Simulation summary

| Formula | Symmetry | Case | Method | Result |
|---|---|---|---|---|
| PbGe3SSeTe2 | Pmm2 | - | SevenNet-l3i5 (machine-learned potential) | highest zone-center phonon frequency of the computed cell 214.8 cm⁻¹ |
| WMoTi2S8 | Pm | - | r²SCAN+D3(BJ) | ρ 4.770 g/cm³; average nearest-neighbor distance 2.411 Å; lattice parameter a 5.620 Å; lattice constant b 3.243 Å; cell length c 12.22 Å; angle between the a and c axes of the conventional cell 98.83 ° |
| ordered GaP0.8As0.2 (100) | Imm2 | 5.9-Å-thick slab | PW91 | E_vac − E_CBM 4.90 eV |
| NiCu2Al3 | P2/m | Fe substituting for Ni, 1 in 4 | DFT-PBE | lattice parameter a 5.114 Å; lattice constant b 4.167 Å; cell length c 7.219 Å; average bond length at the dopant site (8 nearest neighbors) 2.522 Å; ΔV/V (per-atom volumes) -0.195 % |